Calculated properties

crystal & symmetry & method & remark & density [g/cm³] \\
\hline
K2NaFeF6 & Fm-3m & r2SCAN+U & - & 3.16 \\
Bi$_{5}$Nb$_{2}$O$_{12}$ & C2/m, #12 & r2SCAN & - & 8.32 \\
Y$_{7}$C$_{2}$Sb$_{3}$ & Cmmm, #65 & r2SCAN & - & 5.80 \\
Au$_{4}$In$_{3}$Sn & Pmm2, #25 & r2SCAN & - & 12.2 \\
Cs$_{2}$DyCl$_{5}$ & Pnma, #62 & r2SCAN+rVV10 & - & 3.84 \\
CuSn$_{2}$SeS$_{3}$ & R$\bar{3}$m, #166 & r2SCAN & - & 5.12 \\
Ba$_{4}$AuZn & P4/mmm, #123 & r2SCAN+rVV10 & - & 5.39 \\
CuAu$_{4}$Zn$_{2}$Sn & R$\bar{3}$m, #166 & r2SCAN & elastically unstable & 13.2 \\
AgCrO4 & Cmcm & r2SCAN & - & 4.43 \\
C4H10CoKN2O7 & P2/c & r2SCAN+U+rVV10 & - & 2.06 \\
BaIr$_{2}$Sb$_{2}$ & P2$_{1}$/m, #11 & r2SCAN & - & 10.9 \\
Yb$_{4}$Rh$_{7}$Sb$_{6}$ & Im$\bar{3}$m, #229 & r2SCAN & - & 10.7 \\
Cu3PO4 & I-42m & r2SCAN & - & 5.32 \\
ScMg$_{2}$Zr$_{4}$ & Cmmm, #65 & r2SCAN & - & 4.57 \\
K$_{2}$TiHF$_{7}$ & P2$_{1}$/m, #11 & r2SCAN & - & 2.71 \\
BaBi$_{2}$O$_{4}$ & R$\bar{3}$m, #166 & r2SCAN+rVV10 & elastically unstable & 7.26 \\